Q: What does r²SCAN+U give for CaLaCrVO6 [No. 7]?
A: The average QTAIM atomic volume of Ca is 11.5 Å3, the average QTAIM atomic volume of La is 16.8 Å3, the average QTAIM atomic volume of Cr is 7.4 Å3, the average QTAIM atomic volume of V is 6.7 Å3 and the average QTAIM atomic volume of O is 11.8 Å3.

Task: estimate the r²SCAN+rVV10 result for CsIn2Sn2Br7 [No. 44].
Answer: average QTAIM atomic volume of Cs 41.7 Å3, average QTAIM atomic volume of In 30.2 Å3, average QTAIM atomic volume of Sn 23.8 Å3 and average QTAIM atomic volume of Br 39.8 Å3

Task: estimate the r²SCAN+rVV10 result for Ga3ZrI7 [No. 8].
Answer: average QTAIM atomic volume of Ga 27.2 Å3, average QTAIM atomic volume of Zr 14.5 Å3 and average QTAIM atomic volume of I 45.9 Å3

Task: estimate the r²SCAN+rVV10 result for BaAg2SiSe4 [No. 23].
Answer: average QTAIM atomic volume of Ag 22.1 Å3, average QTAIM atomic volume of Ba 27.0 Å3, average QTAIM atomic volume of Si 8.2 Å3 and average QTAIM atomic volume of Se 31.7 Å3